## MgZnO$_2$:Ga (space group Pmc2₁) with Ga substituting 12.5% of Zn, [Ga_Zn] = 2.6×10²¹ cm⁻³, ordered alloy, periodic array of neutral dopants, at the undoped r2SCAN lattice, no spin-orbit coupling
r2SCAN results
remark: not checked against measurements
band velocity relative to the undoped band's (corrected for the array's band folding, at the Fermi surface): 1
spectral weight kept by the unfolded band (at the Fermi surface): 97 %
share of the band on Ga (at the Fermi surface): 7.2 %
share of the band on the replaced atom before doping (at the Fermi surface): 3.9 %